Calculations on tetragonal In2Hf in No. 123 with GGA-PBEsol yield a lowest zone-center optical phonon frequency (negative if imaginary) of 62.45 cm^-1, a ρ_ph(300 K) along c of 29.19 micro-ohm cm, an EPC constant λ of 0.381 and an average distance an electron travels between collisions at room temperature of 7.015 nm.
Calculations on Cu3Au-type CdPt3 with GGA-PBEsol yield a lowest zone-center optical phonon frequency (negative if imaginary) of 115.4 cm^-1.
Calculations on tetragonal ordered In0.5Ga0.5As0.5P0.5 in No. 115 (+0.75% uniaxial strain along [001]) with GGA-PBEsol yield a lowest zone-center optical phonon frequency (negative if imaginary) of 48.14 cm^-1.
Calculations on tetragonal TaLiNa2S4 in No. 111 (+2% uniaxial strain along [100], other dimensions held) with HSE yield a lowest zone-center optical phonon frequency (negative if imaginary) of 50.73 cm^-1.
Calculations on rhombohedral ordered MgPbS1.5Se0.5 in No. 160 with r²SCAN yield a lowest zone-center optical phonon frequency (negative if imaginary) of -30.03 cm^-1.
With CHGNet 0.3.0 (machine-learned potential), we obtain for H-phase AlTi2N (-1% biaxial strain in the (0001) plane) a lowest zone-center optical phonon frequency (negative if imaginary) of 42.64 cm^-1.
Calculations on Hf2PtPd in Amm2 with HSE yield a lowest zone-center optical phonon frequency (negative if imaginary) of 89.90 cm^-1.
With HSE, we obtain for orthorhombic nickel monogermanide (-3% biaxial strain in the (001) plane) a lowest zone-center optical phonon frequency (negative if imaginary) of 108.2 cm^-1.
With SevenNet-l3i5 (machine-learned potential), we obtain for tetragonal YBa2O3F in No. 129 a lowest zone-center optical phonon frequency (negative if imaginary) of -28.41 cm^-1.
With GGA-PBEsol, we obtain for tetragonal CoCsO2 in No. 129 (remark: not the ground state; doubtful: it relaxed to a cell whose proportions differ from the given one's by over 8%) a lowest zone-center optical phonon frequency (negative if imaginary) of -73.59 cm^-1.
Calculations on cubic InAuIrZr in No. 216 with GGA-PBEsol yield a lowest zone-center optical phonon frequency (negative if imaginary) of 51.11 cm^-1.
Calculations on orthorhombic IrTi in No. 65 (-0.75% biaxial strain in the (001) plane) with HSE yield a lowest zone-center optical phonon frequency (negative if imaginary) of 108.8 cm^-1.
Calculations on cubic InV3 in No. 223 (at 6 GPa) with HSE yield a lowest zone-center optical phonon frequency (negative if imaginary) of -53.73 cm^-1.
With PET-OMat-S (machine-learned potential), we obtain for tetragonal ordered CaCuSb0.25As0.75 in No. 107 a lowest zone-center optical phonon frequency (negative if imaginary) of 60.85 cm^-1.
With HISS, we obtain for orthorhombic Pd2Ta in No. 71 (-2.25% uniaxial strain along [001], other dimensions held) a lowest zone-center optical phonon frequency (negative if imaginary) of 130.2 cm^-1.
With GGA-PBEsol, we obtain for rhombohedral AuK4RbSb2 in No. 166 a lowest zone-center optical phonon frequency (negative if imaginary) of 36.96 cm^-1.
With PET-OMAD-S (machine-learned potential), we obtain for orthorhombic MoTiSi in No. 69 a lowest zone-center optical phonon frequency (negative if imaginary) of 160.7 cm^-1.
Calculations on orthorhombic PtTa in No. 63 with GGA-PBEsol yield a lowest zone-center optical phonon frequency (negative if imaginary) of 87.53 cm^-1.
With r²SCAN, we obtain for Ge3Si2 in R-3m a lowest zone-center optical phonon frequency (negative if imaginary) of 56.23 cm^-1.
With r²SCAN, we obtain for cubic MnMo2Fe in No. 216 a lowest zone-center optical phonon frequency (negative if imaginary) of 199.3 cm^-1.
With MACE-MPA-0 (machine-learned potential), we obtain for tetragonal VRuHfSi2 in No. 119 a lowest zone-center optical phonon frequency (negative if imaginary) of 58.18 cm^-1.
Calculations on Cs2La2ZnCdSe6 in Amm2 (on the lattice of Cs2La2ZnCdTe6) with GGA-PBEsol yield a lowest zone-center optical phonon frequency (negative if imaginary) of 24.25 cm^-1, an orientationally averaged electronic relative permittivity ε_r,∞ of 4.915 and a direction-averaged n(0) of 2.217.
Calculations on hexagonal triberyllium dinitride (+2.4% biaxial strain in the (0001) plane, other dimensions held) with r²SCAN yield a lowest zone-center optical phonon frequency (negative if imaginary) of 216.8 cm^-1.
Calculations on rhombohedral SnCdMg2S4 in No. 160 (on the lattice of Mg2CdZnS4) with r²SCAN yield a lowest zone-center optical phonon frequency (negative if imaginary) of 77.35 cm^-1.
With HSE06+D3, we obtain for RuO4 in C2/c (at 6 GPa) a lowest zone-center optical phonon frequency (negative if imaginary) of 72.65 cm^-1.
With GGA-PBEsol, we obtain for tetragonal Cs2GeF2Cl4 in No. 139 (at 4 GPa) a lowest zone-center optical phonon frequency (negative if imaginary) of 16.18 cm^-1, an orientationally averaged electronic relative permittivity ε_r,∞ of 3.075, a direction-averaged n(0) of 1.754 and a Δn (n_e − n_o) of -0.086.
Calculations on tetragonal strontium hafnium oxide (+4.5% biaxial strain in the (100) plane) with r²SCAN yield a lowest zone-center optical phonon frequency (negative if imaginary) of -50.62 cm^-1, an orientationally averaged electronic relative permittivity ε_r,∞ of 4.096 and a direction-averaged n(0) of 2.024.
Calculations on tetragonal GaAcCaO4 in No. 107 (on the lattice of SrAcGaO4) with r²SCAN yield a lowest zone-center optical phonon frequency (negative if imaginary) of 62.96 cm^-1, an orientationally averaged electronic relative permittivity ε_r,∞ of 4.072, a direction-averaged n(0) of 2.018 and a Δn (n_e − n_o) of 0.007.
With GGA-PBEsol, we obtain for orthorhombic Pd2Co3La in No. 65 a lowest zone-center optical phonon frequency (negative if imaginary) of 78.10 cm^-1.
With GGA-PBEsol, we obtain for rhombohedral MoLi2NaF6 in No. 148 (-3% uniaxial strain along [0001]) a lowest zone-center optical phonon frequency (negative if imaginary) of 112.5 cm^-1.
Calculations on NaHS in I4/m with r²SCAN yield a lowest zone-center optical phonon frequency (negative if imaginary) of 38.69 cm^-1, an orientationally averaged electronic relative permittivity ε_r,∞ of 3.248, a direction-averaged n(0) of 1.802 and a Δn (n_e − n_o) of -0.086.
Calculations on hexagonal BiPdCe in No. 194 (on the lattice of CePdSb) with PET-OMat-S (machine-learned potential) yield a lowest zone-center optical phonon frequency (negative if imaginary) of -49.19 cm^-1.